Calculated properties

TlCuF$_3$ (space group I4/mcm), (100) surface plane, 8.9 Å thick film
functional: GGA-PBEsol
work function: 6.30 eV

K2YO6I (space group Fm-3m)
functional: r²SCAN
energy of formation: -1.91 eV per atom

Ti$_3$Mn$_8$Al (space group P3m1), vanadium substitutional on Ti (next to 3 Al, 12 Mn and 1 Ti), 1 out of 9
functional: EV93
density of states within about 0.4 eV of the Fermi level: 1.150 states/eV per atom

Hf$_4$GePN$_2$ (space group P$\bar{6}$m2), O$_{i}^{0}$, calculated in a cell of 32 atoms
functional: GGA-PBEsol
density of states within about 0.4 eV of the Fermi level: 0.305 states/eV per atom

HfTaB$_4$ (space group P6/mmm)
functional: HSE12s+SOC
theoretical band gap: 0.00 eV

Ru$_7$CoAl$_8$ (space group Cmmm), Cu$_{Ru}$ (site 1 of 4), 1 out of 14
functional: DFT-LDA
density of states within about 0.4 eV of the Fermi level: 0.692 states/eV per atom

YRu2CP (space group Cmcm), (100) surface, 7.5 Å film
functional: r2SCAN+SOC
density of states within about 0.2 eV of the Fermi level: 0.661 states/eV per atom

palmierite-type strontium orthovanadate, Ce$_{Sr}$ (6-fold site), 1 out of 6
functional: r²SCAN
remark: doubtful: the cell isn't fully relaxed
substitution energy: 0.25 eV

In2Al (space group C2/c), (001) surface, 8.9 Å film
functional: r2SCAN+D3(BJ)-ATM+SOC
remark: doubtful
density of states within about 0.2 eV of the Fermi level: 0.379 states/eV per atom

VCo$_3$Ga$_2$ (space group P4/mmm), (101) surface plane, 10.4 Å thick film
functional: HSE
remark: doubtful: it includes the strain energy of another functional's geometry
surface energy: 2.25 J/m²

Mn2Ga2Si, (0001) film, about 10 Å thick (on the ordered crystal's own axes), with In for the outermost Ga
functional: HSEsol
density of states within about 0.2 eV of the Fermi level: 0.466 states/eV per atom
spin polarisation near the Fermi level: -50.45 %
largest spin moment on one atom: 3.459 μB

Mg$_3$MnO$_4$ (space group I4/mmm), (100) surface plane, 10.6 Å thick film
functional: HSE
remark: not the ground state
ionization potential: 3.12 eV

Mn$_2$Pt$_6$Ni (space group Fmmm), (010) surface plane, 11.3 Å thick film
functional: HSE
remark: not the ground state; doubtful: it includes the strain energy of another functional's geometry
surface energy: 1.59 J/m²

Ti$_4$Mo$_3$ (space group R$\bar{3}$m)
functional: EAM (force field)
bulk modulus: 149 GPa

Zr$_2$TiZn$_3$ (space group P4/mmm), (101) surface plane, 12.2 Å thick film
functional: r2SCAN+SOC
density of states within about 0.2 eV of the Fermi level: 0.873 states/eV per atom

Cs$_2$HgF$_5$ (space group P4/mmm), V$_{F}^{0}$ (6-fold site), 32-atom cell, μ$_i$ = μ$_i$(pure element)
functional: r²SCAN
defect formation energy: 1.35 eV

Sc5BiSe4 (space group Immm), (010) surface, 8.3 Å film
functional: GGA-PBEsol
work function: 3.21 eV

KNaZn$_3$O$_4$ (space group Cm), Na$_{Zn}^{0}$ (site 2 of 3), calculated in a cell of 27 atoms
functional: LC-ωPBE
net spin moment of the cell: 1 μB
largest spin moment on one atom: 0.707 μB

SnGe3Se3Te (space group Cm), (010) surface, 4.1 Å film
functional: GGA-PBEsol
electron affinity: 3.95 eV

LuB$_2$C (space group Pbam), C$_{B}^{0}$ (next to 2 B and 1 C), calculated in a cell of 32 atoms
functional: GGA-PBEsol
density of states within about 0.4 eV of the Fermi level: 0.185 states/eV per atom

L12 Au$_3$Cu, Bi$_{Au}$, 1 out of 24
functional: GGA-PBEsol
remark: doubtful
density of states within about 0.4 eV of the Fermi level: 0.317 states/eV per atom

CrFe$_2$GaC (space group P4/mmm)
functional: r2SCAN+rVV10
density of states within about 0.4 eV of the Fermi level: 0.669 states/eV per atom
spin polarisation near the Fermi level: -30.29 %
largest spin moment on one atom: 2.200 μB

Y$_5$Ge$_6$ (space group Cmmm), Si$_{Ge}$ (9-fold site), 1 out of 18
functional: DFT-LDA
density of states within about 0.4 eV of the Fermi level: 0.464 states/eV per atom

Al$_2$InSb$_3$ (space group Cmc2$_1$)
functional: mBJ
theoretical band gap: 1.27 eV

Ti4ZnAl11 (space group P4mm), V substituting for Ti (site 1 of 4), 25% V
functional: r²SCAN
lattice constant a: 3.859 Å
lattice constant c: 16.34 Å
mean distance from the doped site to its 12 nearest neighbours: 2.771 Å
change in volume per atom: -1.798 %

KNa$_2$Pb$_2$Cl$_8$ (space group P$\bar{1}$)
functional: PET-MAD-S 1.6 (machine-learned potential)
volume: 30.7 Å³ per atom

ordered ScTe$_{0.5}$Se$_{0.5}$ (space group P$\bar{6}$m2), (11$\bar{2}$0) surface plane, 5.8 Å thick film
functional: HISS
theoretical band gap: 0.00 eV

TiVCrMn (space group P4mm), Fe$_{Mn}$, 1 out of 8
functional: r²SCAN
substitution energy: -0.20 eV

EuIn$_2$Ir$_4$Ge$_4$ (space group I$\bar{4}$2m)
functional: HSE
largest spin moment on one atom: 6.944 μB

PbGe$_2$Br$_6$ (space group C2/m), two-dimensional (2D) nanosheet, 2-layer
functional: rVV10
remark: doubtful
hole mass (harmonic mean over directions): 1.401 m_e

ordered Cd$_{0.8}$Hg$_{0.2}$Se$_{0.2}$Te$_{0.8}$ (space group Cm), (010) surface plane, 4.5 Å thick film
functional: HSE
theoretical band gap: 2.56 eV

InBiSe2 (space group R3m), (11-20) surface, 6.3 Å film
functional: HLE17
ionization potential: 5.55 eV